Simulation summary

Ba2MnO4 in Pnma by r²SCAN+U => effective electron mass in the b direction 0.92 mₑ, electron m* (∥ a) 18 mₑ
CaY2ZrO6 in R3 by DFT (r2SCAN) => electron eff. mass (ab plane) 2.1 mₑ, effective mass of electrons along the crystallographic c axis 2.2 mₑ